Computed values

Si2Se (space group #40), temperature: 300, grain: 20, mass of: Se, mass: 28.1 by Boltzmann equation in r2SCAN, with Se's mass set to 28.1 -> mean phonon thermal conductivity κph for 20 nm grains at room temperature from the Boltzmann transport equation with r2SCAN force constants and an altered mass for one atomic species 5.83 W/mK
ThZnAsN (space group #129), temperature: 300, grain: 20, mass of: N, mass: 28.0 by Boltzmann equation in r2SCAN, with N's mass set to 28 -> mean phonon thermal conductivity κph for 20 nm grains at room temperature from the Boltzmann transport equation with r2SCAN force constants and an altered mass for one atomic species 3.16 W/mK
MgAl10O16 (space group R3m), temperature: 300, grain: 20, mass of: Al, mass: 69.7 by Boltzmann equation in r2SCAN, with Al's mass set to 69.7 -> mean phonon thermal conductivity κph for 20 nm grains at room temperature from the Boltzmann transport equation with r2SCAN force constants and an altered mass for one atomic species 4.26 W/mK
BeSnP2 (space group #122), temperature: 300, grain: 20, mass of: Be, mass: 118.7 by Boltzmann equation in r2SCAN+rVV10, with Be's mass set to 118.7 -> mean phonon thermal conductivity κph for 20 nm grains at room temperature from the Boltzmann transport equation with r2SCAN force constants and an altered mass for one atomic species 6.31 W/mK
sodium orthogermanate (Na4GeO4) (space group #2), temperature: 300, grain: 20, mass of: Na, mass: 133.0 by Boltzmann equation in r2SCAN, with Na's mass set to 133 -> mean phonon thermal conductivity κph for 20 nm grains at room temperature from the Boltzmann transport equation with r2SCAN force constants and an altered mass for one atomic species 1.04 W/mK
CdGaSbTe (space group #160), temperature: 300, grain: 20, mass of: Cd, mass: 200.6 by Boltzmann equation in r2SCAN, with Cd's mass set to 200.6 -> mean phonon thermal conductivity κph for 20 nm grains at room temperature from the Boltzmann transport equation with r2SCAN force constants and an altered mass for one atomic species 1.74 W/mK
HgIn2O4 (space group Fd-3m), temperature: 300, grain: 20, mass of: Hg, mass: 65.0 by Boltzmann equation in r2SCAN, with Hg's mass set to 65 -> mean phonon thermal conductivity κph for 20 nm grains at room temperature from the Boltzmann transport equation with r2SCAN force constants and an altered mass for one atomic species 2.49 W/mK
Ca6ThO8 (space group #225), temperature: 300, grain: 20, mass of: Th, mass: 91.2 by Boltzmann equation in r2SCAN, with Th's mass set to 91.2 -> mean phonon thermal conductivity κph for 20 nm grains at room temperature from the Boltzmann transport equation with r2SCAN force constants and an altered mass for one atomic species 2.34 W/mK